Computed values

Calculations on the (105) facet of ThLaN₂ (space group I4₁/amd) with r²SCAN yield an E_surf of 1.15 J/m^2.
With r²SCAN+rVV10, we obtain for the (211) surface of SrPd (space group Pm-3m) an E_surf of 0.82 J/m^2.
Calculations on the (0001) surface of WB2P4 (space group P63mc) (another cut) with r²SCAN (remark: may be polar) yield an E_surf of 1.73 J/m^2.
With r²SCAN+rVV10, we obtain for the (11-20) facet of beta-sodium azide an E_surf of 0.33 J/m^2.
Calculations on the (10-11) surface of PbCdBr3 (space group R-3) with r²SCAN+rVV10 (remark: perhaps lowered by a distortion) yield an E_surf of 0.15 J/m^2.
Calculations on the (001) facet of orthorhombic antiperovskite Ba₃GeO with r²SCAN+rVV10 yield an E_surf of 0.62 J/m^2.
With r²SCAN, we obtain for the (114) facet of Cu₄Nd₃Ge₄ (space group Immm) an E_surf of 1.22 J/m^2.
Calculations on the (0001) surface of CsPtSb (space group P63/mmc) with PBE yield an E_surf of 0.27 J/m^2.
With r²SCAN+rVV10, we obtain for the (111) surface of CsCl-type TlBr (space group Pm-3m) an E_surf of 0.30 J/m^2.
With r²SCAN+rVV10, we obtain for the (001) surface of CsAu4InS4 (space group P42/nmc) an E_surf of 0.54 J/m^2.
Calculations on the (2-1-13) facet of Mo₆ScS₈ (space group R-3) with r²SCAN (remark: perhaps lowered by a distortion) yield an E_surf of 0.60 J/m^2.
With r²SCAN+rVV10, we obtain for the (0001) facet of RaRb₂O₂ (space group P-3m1) an E_surf of 0.11 J/m^2.